transition-state theory on RPBE with r2SCAN+rVV10's prefactor gives a single Cr adatom at an A step (with a square microfacet) of Cu(111) (remark: the same calculation in r2SCAN+rVV10 missed its lab check on barriers; only a scale, as the barrier is under 3 kT) a terrace site-to-site jump frequency per path at 25 °C of 3.6e+11 s⁻¹, a terrace site-to-site jump frequency per path at 100 °C of 4.6e+11 s⁻¹, a terrace site-to-site jump frequency per path at 250 °C of 6.1e+11 s⁻¹ and a terrace site-to-site jump frequency per path at 400 °C of 7.1e+11 s⁻¹.